DFT results

B<sub>4</sub>Hf<sub>3</sub> [Immm] by r²SCAN => enthalpy of formation -0.9 eV atom⁻¹
BeNa<sub>2</sub>Se<sub>4</sub>Si [I-4] by r²SCAN => enthalpy of formation -1.0 eV atom⁻¹
In4SSe5 [C2/m] by HSE => enthalpy of formation -0.5 eV atom⁻¹
MoS<sub>2</sub>Te<sub>2</sub>Ti [P-6m2] by optB88-vdW => enthalpy of formation -0.8 eV atom⁻¹
GeNi<sub>2</sub>Ti [P6<sub>3</sub>/mmc] by GAM => enthalpy of formation -0.5 eV atom⁻¹
Ba<sub>2</sub>Pd<sub>6</sub>Sn<sub>3</sub>Sr [C2/m] by r²SCAN => enthalpy of formation -0.7 eV atom⁻¹
RbLi2CuSe2 [I4mm] by PBEsol+D3 => enthalpy of formation -0.9 eV atom⁻¹
B<sub>2</sub>Ni<sub>2</sub>Zr [I4/mmm] by HSE (remark: doubtful: it includes the strain energy of another functional's geometry) => enthalpy of formation -0.6 eV atom⁻¹
Hg3As2I2 [P-1] by r2SCAN+D3(BJ) => enthalpy of formation -0.2 eV atom⁻¹
Ge<sub>4</sub>Pb<sub>3</sub>Si [R3m] by r²SCAN => enthalpy of formation 0.2 eV atom⁻¹
In<sub>2</sub>Ni<sub>4</sub>PSbTi<sub>4</sub> [I-4] by GGA-PBEsol => enthalpy of formation -0.6 eV atom⁻¹
CsF<sub>6</sub>LiPt [P312] by r²SCAN => enthalpy of formation -2.3 eV atom⁻¹